With HSE06 hybrid DFT, we obtain for C26H36B10O8 in P-1 a calculated E_g (direct) of 4.54 eV and a calculated band-gap energy (incl. SOC) of 4.44 eV.
With HSE06 hybrid DFT, we obtain for C11H17NO9Zn in P1, no. 1 a calculated E_g (direct) of 4.41 eV and a calculated band-gap energy (incl. SOC) of 4.38 eV.
Calculations on Au2RaF12 in P-4m2, no. 115 with r²SCAN+rVV10 yield a calculated E_g (direct) of 2.43 eV and a calculated band-gap energy (incl. SOC) of 2.34 eV.
As measured, Dy2O3 (Ia-3) has a band gap of 4.8 eV. Calculations on Dy2O3 in Ia-3 with GW (G₀W₀@r²SCAN) (remark: 4f levels left out) yield a calculated E_g (direct) of 6.09 eV, a spectral weight of the quasiparticle peak at the VBM of 0.77 and a QP weight at the CBM of 0.85.
Calculations on C40H24F4N2O8Rh2 in P-1 with HSE06 hybrid DFT yield a calculated E_g (direct) of 2.08 eV and a calculated band-gap energy (incl. SOC) of 2.04 eV.
With HSE06 hybrid DFT, we obtain for Ba6PoO8 in Fm-3m, no. 225 a calculated E_g (direct) of 3.54 eV, a calculated band-gap energy (incl. SOC) of 3.18 eV and a calculated SOC-corrected minimum direct gap of 3.49 eV.
Calculations on Cu2CeKCl8 in P-1, no. 2 with HSE06 hybrid DFT yield a calculated E_g (direct) of 0.91 eV.
With HSE06 hybrid DFT, we obtain for MnLi4Cl6F in I-4m2, no. 119 a calculated E_g (direct) of 1.54 eV.